At the HSE06 ΔSCF on r2SCAN+rVV10 geometries level, a surface Zn atom (bonded to 4 O; 1.3 Å below the adsorbate-free surface's top heavy atom) beside intact adsorbed SiMe3(NMe2) on hydroxylated wurtzite ZnO(0001), with 5.6 bridging OH per nm² (coverage 0.92 per nm²) (remark: its lab check passed, but had no case like this; the slab has an unscreened polarization field; the slab's own field lowers the top's lines by roughly 0.2 eV against the substrate's; its calibration, in a metal, may not carry over; a bond of the surface opens) shows a binding energy Eb of the zinc 2p3/2 level with respect to the vacuum level of the surface without adsorbates (calibrated to one measured line) of 1024.39 eV.